| Compound | Symmetry | Case | Method | Remark | Result |
|---|---|---|---|---|---|
| Ni3PtPdGeSi3 | #6 | - | optB88-vdW | doubtful: it includes the strain energy of another functional's geometry | ΔH_mix relative to Pd2Ni3GeSi3 (Amm2) and Pt2Ni3GeSi3 (Amm2) -5.174 meV per atom |
| HfMn2P2 | I4/mmm | (100) surface, 7.6 Å film | LDA | doubtful | work function 4.7 eV |
| fluorite-type radium fluoride (110) surface | - | 6.7 Å film | PET-MAD-S 1.6+D3(BJ) (machine-learned potential) | - | E_surf 0.5 J m⁻² |
| CsBr2 | I4/mmm | (110) surface, 3.4 Å film | WC | - | E_vac − E_CBM 3.1 eV |
| L12 Ni3Pt | - | point defect Ir_Ni, 1 in 24 | LDA (VWN) | - | density of states within about 0.4 eV of the Fermi energy 1.659 states/eV per atom; degree of spin polarisation around E_F -36.51 %; total spin moment m_s of the cell 15.59 μ_B; max. atomic spin moment m_s 0.706 μ_B |
| Al3In2ScN6 | #8 | point defect Cd_Al (site 2 of 3), 1 in 9 | SOGGA11 | doubtful: it includes the strain energy of another functional's geometry | ΔE_sub 6.0 eV |
| NiPtS2 | I4122 | - | RPA@r2SCAN | - | enthalpy of formation -0.5 eV/atom |
| NiAs-type aluminum phosphide | - | point defect Hg_Al, 1 in 18 | PBEsol+D3(BJ) | - | density of states within about 0.4 eV of the Fermi energy 0.239 states/eV per atom |
| lithium metaplumbate | - | (010) film, about 14 Å thick, with Sn for the outermost Pb | GGA-PBEsol | - | computed smallest valence-to-conduction band gap at the same k-point 1.227 eV |
| Zn2MgSrSi2 (11-20) surface | #164 | 6.3 Å film | r²SCAN | - | work function 4.0 eV |
| InTi3N2 | #194 | point defect Vac_Ti^{0} (3-fold site), 48-atom cell, from the pure elements | r2SCAN+SOC | doubtful: it includes the strain energy of another functional's geometry | E_form 2.5 eV |
| Co6MoTi | #25 | point defect Co_Ti^{0}, 32-atom cell | GGA-PBEsol | - | density of states within about 0.4 eV of the Fermi energy 1.246 states/eV per atom; degree of spin polarisation around E_F -13.27 %; total spin moment m_s of the cell 15.49 μ_B; max. atomic spin moment m_s 1.226 μ_B |